First-principles data

| compound | symmetry | method | result |
|---|---|---|---|
| triclinic C24H38N6O4P2PdS4 | P-1 | r2SCAN+rVV10 | main component Vzz of the EFG tensor at P -3.43 ×10²¹ V/m²; electric field gradient asymmetry η at the phosphorus nucleus 0.92 |
| trigonal RbAl(SeO4)2 | P-3m1 | r2SCAN meta-GGA | main component Vzz of the EFG tensor at Rb 1.35 ×10²¹ V/m²; electric field gradient asymmetry η at the rubidium nucleus 0.00; magnitude of the Rb quadrupole coupling constant 4.37 MHz; Rb NQR frequency ν_NQR (highest line) 2.18 MHz; main component Vzz of the EFG tensor at Al 0.28 ×10²¹ V/m²; electric field gradient asymmetry η at the aluminum nucleus 0.00 |
| cubic Na6(SO4)2IF | Fm-3m | r2SCAN meta-GGA | main component Vzz of the EFG tensor at Na -0.48 ×10²¹ V/m²; electric field gradient asymmetry η at the sodium nucleus 0.00; magnitude of the Na quadrupole coupling constant 1.21 MHz; Na NQR frequency ν_NQR (highest line) 0.604 MHz; main component Vzz of the EFG tensor at S 0.00 ×10²¹ V/m²; main component Vzz of the EFG tensor at I 0.00 ×10²¹ V/m² |
| monoclinic BaYb2Si3O10 | P21/m | r2SCAN meta-GGA | main component Vzz of the EFG tensor at Ba 10.5 ×10²¹ V/m²; electric field gradient asymmetry η at the barium nucleus 0.33; magnitude of the Ba quadrupole coupling constant 60.1 MHz; Ba NQR frequency ν_NQR (highest line) 30.6 MHz |
| monoclinic ordered Ba0.5Ca1.5Au | C2/m | r2SCAN meta-GGA | main component Vzz of the EFG tensor at Ba -4.94 ×10²¹ V/m²; electric field gradient asymmetry η at the barium nucleus 0.65; magnitude of the Ba quadrupole coupling constant 28.2 MHz; Ba NQR frequency ν_NQR (highest line) 15.1 MHz |
| orthorhombic CsErSiS4 | P212121 | r2SCAN+rVV10 | main component Vzz of the EFG tensor at Cs 7.09 ×10²¹ V/m²; electric field gradient asymmetry η at the cesium nucleus 0.30; magnitude of the Cs quadrupole coupling constant 0.588 MHz; Cs NQR frequency ν_NQR (highest line) 0.125 MHz; main component Vzz of the EFG tensor at Si -1.11 ×10²¹ V/m²; electric field gradient asymmetry η at the silicon nucleus 0.66 |
| rhombohedral CaZrBi2 | R-3m | r2SCAN+rVV10 | main component Vzz of the EFG tensor at Ca 0.21 ×10²¹ V/m²; electric field gradient asymmetry η at the calcium nucleus 0.00; magnitude of the Ca quadrupole coupling constant 0.208 MHz; Ca NQR frequency ν_NQR (highest line) 0.045 MHz; main component Vzz of the EFG tensor at Zr -2.73 ×10²¹ V/m²; electric field gradient asymmetry η at the zirconium nucleus 0.00 |
| triclinic Na2B2O4(OH)4·6H2O | P-1 | r2SCAN+rVV10 | main component Vzz of the EFG tensor at B -0.56 ×10²¹ V/m²; electric field gradient asymmetry η at the boron nucleus 0.19; magnitude of the B quadrupole coupling constant 0.554 MHz; B NQR frequency ν_NQR (highest line) 0.279 MHz |